Simulation summary

Within harmonic transition-state theory on optB88-vdW//rev-vdW-DF2, the CH₃C(CH)CHC(CH₂)CH₃* + O* → CH₃C(C)CHC(CH₂)CH₃* + OH* step on the (0001) surface of Ru (remark: the same calculation in rev-vdW-DF2 missed its lab check on barriers) is found to have a log10 of the site-normalized forward rate constant in s⁻¹ at unit coverages, 200 °C of -0.9, a log10 of the site-normalized forward rate constant in s⁻¹ at unit coverages, 300 °C of 1.7, a log10 of the site-normalized forward rate constant in s⁻¹ at unit coverages, 400 °C of 3.4 and a common logarithm of the rate constant of the back reaction in s⁻¹ per site, at 300 °C and unit coverages of 3.8.

Within harmonic transition-state theory on optB88-vdW//rev-vdW-DF2, the CH₂C(O)O* + O* → CHC(O)O* + OH* step on the (211) surface of Ir (remark: the same calculation in rev-vdW-DF2 missed its lab check on barriers) is found to have a log10 of the site-normalized forward rate constant in s⁻¹ at unit coverages, 200 °C of -4.9, a log10 of the site-normalized forward rate constant in s⁻¹ at unit coverages, 300 °C of -1.8, a log10 of the site-normalized forward rate constant in s⁻¹ at unit coverages, 400 °C of 0.4 and a common logarithm of the rate constant of the back reaction in s⁻¹ per site, at 300 °C and unit coverages of 0.0.